Calculated properties

According to transition-state theory on rev-vdW-DF2//r2SCAN+rVV10, the reaction PH3(g) + Cl* → PH2* + HCl(g) (exchange with a surface group; the molecule's H atom bonds to the surface group's Cl atom, and the rest of the molecule stays on the surface) at a surface Ga atom on GaP(110), otherwise clean (a neighbouring P is H-terminated, 1.25 nm² supercell) (remark: not checked against measurements; the barrier may be largely the molecule's release from another site; the products lie above the transition state; the saddle may be that of another motion) has a log10 of the barrier-crossing rate in s⁻¹ per vacant site from the gas phase at 400 °C and 1 Torr of -2.2, a log10 of the barrier-crossing rate in s⁻¹ per vacant site from the gas phase at 550 °C and 1 Torr of -1.2, a log10 of the barrier-crossing rate in s⁻¹ per vacant site from the gas phase at 700 °C and 1 Torr of -0.6, a log10 of the rate constant (s⁻¹) for reaction from the adsorbed state at 400 °C of 1.6, a log10 of the rate constant (s⁻¹) for reaction from the adsorbed state at 550 °C of 3.7 and a log10 of the rate constant (s⁻¹) for reaction from the adsorbed state at 700 °C of 5.2.
According to transition-state theory on rev-vdW-DF2//r2SCAN+rVV10, the reaction O-ZrCl3* + H2O → O-ZrCl2(OH)* + HCl (co-reactant's ligand exchange; following O-H* + ZrCl4 → O-ZrCl3* + HCl; the grafted Zr is bonded to one O and two OH of the surface) on hydroxylated hexagonal La2O3(0001), with 10.0 OH per nm² (1.20 nm² cell) (remark: r2SCAN+rVV10 missed its lab check on barriers; the barrier may be largely the molecule's release from another site; the products lie above the transition state) has a log10 r (r in s⁻¹ per free site), from the gas phase at 1 Torr and 200 °C of 1.7, a log10 r (r in s⁻¹ per free site), from the gas phase at 1 Torr and 300 °C of 2.0, a log10 r (r in s⁻¹ per free site), from the gas phase at 1 Torr and 400 °C of 2.2, a log10 of the rate constant in s⁻¹ from the adsorbed state at 100 °C of 1.1, a log10 of the rate constant in s⁻¹ from the adsorbed state at 200 °C of 3.9 and a log10 of the rate constant in s⁻¹ from the adsorbed state at 300 °C of 5.6.
At the transition-state theory on r2SCAN+rVV10 level, the ligand transfer F* + TiBr4 → Br* + TiFBr3, which hands Br to a top Si atom (originally bonded to 3 O and 1 F) on F-covered α-cristobalite SiO2(101), 4.9 F per nm² (lateral cell area of 1.63 nm²) (remark: this method missed its lab check on barriers) shows a log10 r (r in s⁻¹ per free site) from the gas phase at 1 Torr, 150 °C of -12.0, a log10 r (r in s⁻¹ per free site) from the gas phase at 1 Torr, 250 °C of -9.7, a log10 r (r in s⁻¹ per free site) from the gas phase at 1 Torr, 350 °C of -8.1, a log10 of the rate constant (s⁻¹) from the adsorbed state at 150 °C of -3.7, a log10 of the rate constant (s⁻¹) from the adsorbed state at 250 °C of -0.8 and a log10 of the rate constant (s⁻¹) from the adsorbed state at 350 °C of 1.2.
According to transition-state theory on RPBE//r2SCAN+rVV10, the etch step (*Si)2(*SiH)Si• + CH2F2(g) → (*Si)2(*SiH)SiF + CH2F(g) (the dangling bond taking F from CH2F2) on H/Si(100)-(2×1) with H-Si-Si-H dimers (periodic slab with a lateral area of 1.18 nm²) (remark: r2SCAN+rVV10 missed its lab check on barriers; semilocal DFT tends to lower or remove radicals' barriers) has a log₁₀ of the barrier-crossing rate (s⁻¹ per free site) from the gas phase at 25 °C and 1 Torr of -14.5, a log₁₀ of the barrier-crossing rate (s⁻¹ per free site) from the gas phase at 250 °C and 1 Torr of -7.0 and a log₁₀ of the barrier-crossing rate (s⁻¹ per free site) from the gas phase at 600 °C and 1 Torr of -2.8.
At the transition-state theory on HSE06-D3(BJ)//r2SCAN+rVV10 level, the reaction H2(g) + Cl* → H* + HCl(g) (exchange with a surface group; the molecule's H atom bonds to the surface group's Cl atom, and the rest of the molecule stays on the surface) at a surface In atom at the trench's edge on otherwise clean InAs(001)-β2(2×4) (a neighbouring As bears H, 2.96 nm² cell) (remark: not checked against measurements; the products lie above the transition state) shows a log10 r (r in s⁻¹ per free site), from the gas phase at 1 Torr and 400 °C of -3.9, a log10 r (r in s⁻¹ per free site), from the gas phase at 1 Torr and 550 °C of -2.6 and a log10 r (r in s⁻¹ per free site), from the gas phase at 1 Torr and 700 °C of -1.7.
At the transition-state theory on HSE06-D3(BJ)//r2SCAN+rVV10 level, the ligand transfer F* + SiCl4 → Cl* + SiFCl3, which hands Cl to a top In atom (originally bonded to 6 F; already with 2 Cl in place of as many F) on (01-12) surface of InF3 (lateral cell area of 1.17 nm²) (remark: r2SCAN+rVV10 missed its lab check on barriers; a higher saddle may lie on the way; the saddle covers only a later part of the step) shows a log10 r (r in s⁻¹ per free site) from the gas phase at 1 Torr, 150 °C of -10.9, a log10 r (r in s⁻¹ per free site) from the gas phase at 1 Torr, 250 °C of -8.6, a log10 r (r in s⁻¹ per free site) from the gas phase at 1 Torr, 350 °C of -7.0, a log10 of the rate constant (s⁻¹) from the adsorbed state at 150 °C of -4.7, a log10 of the rate constant (s⁻¹) from the adsorbed state at 250 °C of -1.3 and a log10 of the rate constant (s⁻¹) from the adsorbed state at 350 °C of 0.9.
At the transition-state theory on RPBE//r2SCAN+rVV10 level, the reaction O-H* + WF6 → O-WF5* + HF (first ligand exchange) on hydroxylated β-Ga2O3(010), with 5.8 terminal OH and 5.8 bridging OH per nm² (1.37 nm² cell) (remark: r2SCAN+rVV10 missed its lab check on barriers; a higher saddle may lie on the way; a lower path may exist) shows a log10 r (r in s⁻¹ per free site), from the gas phase at 1 Torr and 100 °C of -10.8, a log10 r (r in s⁻¹ per free site), from the gas phase at 1 Torr and 200 °C of -8.5, a log10 r (r in s⁻¹ per free site), from the gas phase at 1 Torr and 300 °C of -6.9 and a log10 r (r in s⁻¹ per free site), from the gas phase at 1 Torr and 400 °C of -5.8.
According to transition-state theory on ωB97M-V//r2SCAN+rVV10, the reaction AsH3(g) → AsH2* + H* (dissociative adsorption; AsH2 goes to the Ga atom and H to the As atom) at two bonded surface atoms (bare Ga and bare As) on clean GaAs (111)A substrate with the (2×2) surface structure (1.66 nm² slab cell) (remark: r2SCAN+rVV10 missed its lab check on barriers) has a log10 r (r in s⁻¹ per free site), from the gas phase at 1 Torr and 400 °C of -4.9, a log10 r (r in s⁻¹ per free site), from the gas phase at 1 Torr and 550 °C of -3.5, a log10 r (r in s⁻¹ per free site), from the gas phase at 1 Torr and 700 °C of -2.5, a log10 of the rate constant in s⁻¹ from the adsorbed state at 400 °C of 2.4, a log10 of the rate constant in s⁻¹ from the adsorbed state at 550 °C of 4.1 and a log10 of the rate constant in s⁻¹ from the adsorbed state at 700 °C of 5.4.
According to transition-state theory on RPBE//r2SCAN+rVV10, the etch step SF6(g) → 2 F (each on 1 In) + SF4 (near the surface, with no covalent bond to it) (SF6 breaking its S-F bond) on clean InP(110) (lateral cell area of 1.47 nm²) (remark: not checked against measurements; a spin crossing wasn't calculated) has a log10 r (r in s⁻¹ per free site) from the gas phase at 1 Torr, 25 °C of -8.9, a log10 r (r in s⁻¹ per free site) from the gas phase at 1 Torr, 250 °C of -3.3 and a log10 r (r in s⁻¹ per free site) from the gas phase at 1 Torr, 600 °C of 0.0.
At the transition-state theory on r2SCAN+rVV10 level, the etch step (*Ge)(*GeF)GeF2 + H2O(g) → (*Ge)GeF2(OH) + *GeHF (H2O breaking the Ge-Ge chain bond; once the site has reacted with 1 F2) on fluorine-terminated germanium (110) with one Ge-F bond per top-layer atom (periodic slab with a lateral area of 1.36 nm²) (remark: this method missed its lab check on barriers) shows a log₁₀ of the barrier-crossing rate (s⁻¹ per free site) from the gas phase at 250 °C and 1 Torr of 0.1, a log₁₀ of the barrier-crossing rate (s⁻¹ per free site) from the gas phase at 600 °C and 1 Torr of 0.7, a log10 of the rate constant in s⁻¹ for reaction from the adsorbed state at 25 °C of -2.0, a log10 of the rate constant in s⁻¹ for reaction from the adsorbed state at 250 °C of 4.0 and a log10 of the rate constant in s⁻¹ for reaction from the adsorbed state at 600 °C of 7.2.
According to transition-state theory on r2SCAN+rVV10, the etch step (*GeH)(*Si)2Si(OH) + HF(g) → (*GeH)(*Si)2SiF + H2O(g) (HF replacing OH) on slab of Si0.5Ge0.5(100) with OH and H bonded to the Si and Ge atoms of each dimer, respectively, on alternating sides of the row (reactant geometry at Si: r(Si–O) = 1.66, r(Si–Si) = 2.35 and 2.36, r(Si–Ge) = 2.47 Å, scissile bond 1.66 Å, A_cell = 1.22 nm²) (remark: this method missed its lab check on barriers; one random arrangement of the alloy) has a log₁₀ of the barrier-crossing rate (s⁻¹ per free site) from the gas phase at 250 °C and 1 Torr of -2.2, a log₁₀ of the barrier-crossing rate (s⁻¹ per free site) from the gas phase at 600 °C and 1 Torr of -0.4, a log10 of the rate constant in s⁻¹ for reaction from the adsorbed state at 25 °C of -6.7, a log10 of the rate constant in s⁻¹ for reaction from the adsorbed state at 250 °C of 1.3 and a log10 of the rate constant in s⁻¹ for reaction from the adsorbed state at 600 °C of 5.6.
At the transition-state theory on rev-vdW-DF2//r2SCAN+rVV10 level, the reaction H2O(g) → OH* + H* (dissociative adsorption; OH goes to the Sn atom and H to the Ge atom) at the two atoms of one dimer (bare Ge and bare Sn) on otherwise hydrogen-terminated Ge(001) 2x1 surface (2.56 nm² slab cell) (remark: r2SCAN+rVV10 missed its lab check on barriers) shows a log10 r (r in s⁻¹ per free site), from the gas phase at 1 Torr and 300 °C of -1.9, a log10 r (r in s⁻¹ per free site), from the gas phase at 1 Torr and 400 °C of -1.3, a log10 r (r in s⁻¹ per free site), from the gas phase at 1 Torr and 500 °C of -0.8, a log10 of the rate constant in s⁻¹ from the adsorbed state at 300 °C of 4.1, a log10 of the rate constant in s⁻¹ from the adsorbed state at 400 °C of 5.3 and a log10 of the rate constant in s⁻¹ from the adsorbed state at 500 °C of 6.1.
According to transition-state theory on RPBE//r2SCAN+rVV10, the etch step (*O)2Si(OH)2 + H2O(g) → (*O)Si(OH)3 + *OH (H2O breaking the Si-O back bond; once the site has reacted with 1 H2O) on a-Si2N2O with coverages of 1.7 nm⁻² for NH2, 3.4 nm⁻² for OH and 3.4 nm⁻² for NH (Si center with Si-O distances of 1.60, 1.63, 1.63 and 1.63 Å before reaction, 1.60 Å bond cleaved, 1.18 nm² simulation cell) (remark: r2SCAN+rVV10 missed its lab check on barriers; its edge-sharing tetrahedra may be unusually reactive; one patch of a glass that a learned potential made; one site of one small amorphous model; the surface is metastable, as it has a lower form) has a log₁₀ of the barrier-crossing rate (s⁻¹ per free site) from the gas phase at 250 °C and 1 Torr of -9.2, a log₁₀ of the barrier-crossing rate (s⁻¹ per free site) from the gas phase at 600 °C and 1 Torr of -4.9, a log10 of the rate constant in s⁻¹ for reaction from the adsorbed state at 25 °C of -12.3, a log10 of the rate constant in s⁻¹ for reaction from the adsorbed state at 250 °C of -1.8 and a log10 of the rate constant in s⁻¹ for reaction from the adsorbed state at 600 °C of 3.8.
At the transition-state theory on rev-vdW-DF2//r2SCAN+rVV10 level, the reaction WF6 → WF5* + F* (dissociative adsorption) on clean cobalt (0001) surface (0.84 nm² slab cell) (remark: r2SCAN+rVV10 missed its lab check on barriers; a higher saddle may lie on the way; the saddle covers only a later part of the step) shows a log10 r (r in s⁻¹ per free site), from the gas phase at 1 Torr and 100 °C of 1.9, a log10 r (r in s⁻¹ per free site), from the gas phase at 1 Torr and 200 °C of 1.6, a log10 r (r in s⁻¹ per free site), from the gas phase at 1 Torr and 300 °C of 1.5 and a log10 r (r in s⁻¹ per free site), from the gas phase at 1 Torr and 400 °C of 1.4.
At the transition-state theory on HSE06-D3(BJ)//r2SCAN+rVV10 level, the reaction N-SiHCl2* + N → N-SiCl2* + NH (hydrogen abstraction by a radical; following N-H* + SiHCl3 → N-SiHCl2* + HCl; the grafted Si is bonded to one NH of the surface) on β-Si3N4(0001) (NH2: 6.0/nm², NH: 6.0/nm²) (periodic cell with a 1.50 nm² cross section) (remark: not checked against measurements) shows a log10 of the barrier-crossing rate in s⁻¹ per vacant site from the gas phase at 100 °C and 1 Torr of 0.7, a log10 of the barrier-crossing rate in s⁻¹ per vacant site from the gas phase at 200 °C and 1 Torr of 1.6, a log10 of the barrier-crossing rate in s⁻¹ per vacant site from the gas phase at 300 °C and 1 Torr of 2.2 and a log10 of the barrier-crossing rate in s⁻¹ per vacant site from the gas phase at 400 °C and 1 Torr of 2.7.
At the transition-state theory on rev-vdW-DF2//r2SCAN+rVV10 level, the ligand transfer F* + Zn(C2H5)2 → C2H5* + ZnF(C2H5), which hands C2H5 to a top La atom (originally bonded to 9 F) on (0001) surface of LaF3 (lateral cell area of 1.33 nm²) (remark: r2SCAN+rVV10 missed its lab check on barriers; a lower path may exist; the barrier may be largely the molecule's release from another site; the products lie above the transition state) shows a log10 r (r in s⁻¹ per free site) from the gas phase at 1 Torr, 150 °C of -13.8, a log10 r (r in s⁻¹ per free site) from the gas phase at 1 Torr, 250 °C of -11.1, a log10 r (r in s⁻¹ per free site) from the gas phase at 1 Torr, 350 °C of -9.2, a log10 of the rate constant (s⁻¹) from the adsorbed state at 150 °C of -6.8, a log10 of the rate constant (s⁻¹) from the adsorbed state at 250 °C of -3.1 and a log10 of the rate constant (s⁻¹) from the adsorbed state at 350 °C of -0.6.
At the transition-state theory on rev-vdW-DF2//r2SCAN+rVV10 level, the reaction AsH3(g) → AsH2* + H* (dissociative adsorption; AsH2 goes to the Ga atom and H to the N atom) at two bonded surface atoms (bare Ga and bare N) on clean GaAs (110) facet (1.35 nm² slab cell) (remark: r2SCAN+rVV10 missed its lab check on barriers) shows a log10 r (r in s⁻¹ per free site), from the gas phase at 1 Torr and 400 °C of 0.7, a log10 r (r in s⁻¹ per free site), from the gas phase at 1 Torr and 550 °C of 1.2, a log10 r (r in s⁻¹ per free site), from the gas phase at 1 Torr and 700 °C of 1.5, a log10 of the rate constant in s⁻¹ from the adsorbed state at 400 °C of 7.5, a log10 of the rate constant in s⁻¹ from the adsorbed state at 550 °C of 8.4 and a log10 of the rate constant in s⁻¹ from the adsorbed state at 700 °C of 9.1.
At the transition-state theory on rev-vdW-DF2//r2SCAN+rVV10 level, the etch step NF3(g) → 2 F (each on 1 Al) + NF (on 2 Al and 2 O), with the surface's Al-O formed, and Al-O parted (NF3 breaking its N-F bond) on clean a-Al2O3 surface (periodic slab with a lateral area of 1.11 nm²) (remark: not checked against measurements; one patch of a glass that a learned potential made) shows a log₁₀ of the barrier-crossing rate (s⁻¹ per free site) from the gas phase at 250 °C and 1 Torr of 4.1 and a log₁₀ of the barrier-crossing rate (s⁻¹ per free site) from the gas phase at 600 °C and 1 Torr of 3.3.
At the transition-state theory on r2SCAN+rVV10 level, the reaction O-H* + SnI4 → O-SnI3* + HI (first ligand exchange) on hydroxylated bixbyite In2O3(111) surface with a bridging OH density of 3.4 nm⁻² (1.78 nm² slab cell) (remark: this method missed its lab check on barriers; a lower path may exist; the products lie above the transition state; the saddle may be that of another motion) shows a log10 r (r in s⁻¹ per free site), from the gas phase at 1 Torr and 400 °C of 2.4, a log10 of the rate constant in s⁻¹ from the adsorbed state at 100 °C of -5.7, a log10 of the rate constant in s⁻¹ from the adsorbed state at 200 °C of -1.5, a log10 of the rate constant in s⁻¹ from the adsorbed state at 300 °C of 1.2 and a log10 of the rate constant in s⁻¹ from the adsorbed state at 400 °C of 3.1.
At the transition-state theory on rev-vdW-DF2//r2SCAN+rVV10 level, the reaction H2O(g) → OH* + H* (dissociative adsorption) at the two atoms of one dimer (bare Si and bare Si) on otherwise H-passivated 3C-SiC(001)-2×1 (1.52 nm² slab cell) (remark: r2SCAN+rVV10 missed its lab check on barriers) shows a log10 r (r in s⁻¹ per free site), from the gas phase at 1 Torr and 1350 °C of 4.8, a log10 r (r in s⁻¹ per free site), from the gas phase at 1 Torr and 1600 °C of 4.5, a log10 of the rate constant in s⁻¹ from the adsorbed state at 1100 °C of 12.3, a log10 of the rate constant in s⁻¹ from the adsorbed state at 1350 °C of 12.5 and a log10 of the rate constant in s⁻¹ from the adsorbed state at 1600 °C of 12.6.
According to transition-state theory on r2SCAN+rVV10, the reaction H(g) + SiH2Cl* → SiH2* + HCl(g) (abstraction by a radical) at a surface C atom on diamond (111) (H-terminated apart from the reacting site) (with an H-terminated C neighbour, 0.88 nm² supercell) (remark: this method missed its lab check on barriers) has a log10 r (r in s⁻¹ per free site), from the gas phase at 1 Torr and 700 °C of 3.8, a log10 r (r in s⁻¹ per free site), from the gas phase at 1 Torr and 900 °C of 4.1 and a log10 r (r in s⁻¹ per free site), from the gas phase at 1 Torr and 1100 °C of 4.4.
At the transition-state theory on rev-vdW-DF2//r2SCAN+rVV10 level, the etch step HF(g) → F (on 1 Ti) + H (on 1 O), with the surface's Ti-F formed (HF splitting its H-F bond, starting over Ti and O) on fluorinated TiO2 anatase (001) with on-top F at 4.7 per nm² (lateral cell area of 1.28 nm²) (remark: not checked against measurements) shows a log10 r (r in s⁻¹ per free site) from the gas phase at 1 Torr, 250 °C of 4.8 and a log10 r (r in s⁻¹ per free site) from the gas phase at 1 Torr, 600 °C of 4.2.
According to transition-state theory on r2SCAN+rVV10, the reaction C3H8(g) → CH(CH3)2* + H* (dissociative adsorption; CH(CH3)2 goes to the In adatom and H to the In rest atom) at an adatom and the nearest rest atom (bare In and bare In) on clean InN(0001)-(2×2) surface with In adatoms (1.30 nm² slab cell) (remark: this method missed its lab check on barriers; the path was followed in a higher electronic state) has a log10 r (r in s⁻¹ per free site), from the gas phase at 1 Torr and 400 °C of -7.8, a log10 r (r in s⁻¹ per free site), from the gas phase at 1 Torr and 550 °C of -6.0 and a log10 r (r in s⁻¹ per free site), from the gas phase at 1 Torr and 700 °C of -4.7.
According to transition-state theory on RPBE//r2SCAN+rVV10, the reaction N-AlMe2* + NH2 → N-AlMe(NH2)* + Me (ligand's substitution by a radical; following N-H* + AlMe3 → N-AlMe2* + CH4; the grafted Al is bonded to one N and one NH2 of the surface) on NH2- and H-covered AlN(10-10), each outermost Al bearing one NH2 and each outermost N one H (0.93 nm² slab cell) (remark: not checked against measurements) has a log10 r (r in s⁻¹ per free site), from the gas phase at 1 Torr and 100 °C of -11.8, a log10 r (r in s⁻¹ per free site), from the gas phase at 1 Torr and 200 °C of -8.8, a log10 r (r in s⁻¹ per free site), from the gas phase at 1 Torr and 300 °C of -6.8 and a log10 r (r in s⁻¹ per free site), from the gas phase at 1 Torr and 400 °C of -5.3.
According to transition-state theory on RPBE//r2SCAN+rVV10, the reaction O-SnCl3* + H2O → O-SnCl2(OH)* + HCl (co-reactant's ligand exchange; following O-H* + SnCl4 → O-SnCl3* + HCl; the grafted Sn is bonded to one O and one OH of the surface) on hydroxylated wz-ZnO(0001) with 5.6 bridging OH per nm² (1.08 nm² slab cell) (remark: r2SCAN+rVV10 missed its lab check on barriers; a higher saddle may lie on the way; the barrier may be largely the molecule's release from another site; the polar slab has an unscreened field; the products lie above the transition state; the saddle may be that of another motion) has a log10 r (r in s⁻¹ per free site), from the gas phase at 1 Torr and 300 °C of -0.2, a log10 r (r in s⁻¹ per free site), from the gas phase at 1 Torr and 400 °C of 0.2, a log10 of the rate constant in s⁻¹ from the adsorbed state at 100 °C of 0.4, a log10 of the rate constant in s⁻¹ from the adsorbed state at 200 °C of 3.3, a log10 of the rate constant in s⁻¹ from the adsorbed state at 300 °C of 5.2 and a log10 of the rate constant in s⁻¹ from the adsorbed state at 400 °C of 6.5.
According to transition-state theory on r2SCAN+rVV10, the reaction O-H* + InCp → O-In* + CpH (first ligand exchange) on OH-functionalized amorphous InGaZnO4 (6.9 groups/nm²) (periodic cell with a 1.16 nm² cross section) (remark: this method missed its lab check on barriers; a higher saddle may lie on the way; one patch of a glass that a learned potential made) has a log10 of the barrier-crossing rate in s⁻¹ per vacant site from the gas phase at 300 °C and 1 Torr of 4.3, a log10 of the barrier-crossing rate in s⁻¹ per vacant site from the gas phase at 400 °C and 1 Torr of 3.9, a log10 of the rate constant (s⁻¹) for reaction from the adsorbed state at 100 °C of 4.2, a log10 of the rate constant (s⁻¹) for reaction from the adsorbed state at 200 °C of 6.1, a log10 of the rate constant (s⁻¹) for reaction from the adsorbed state at 300 °C of 7.4 and a log10 of the rate constant (s⁻¹) for reaction from the adsorbed state at 400 °C of 8.2.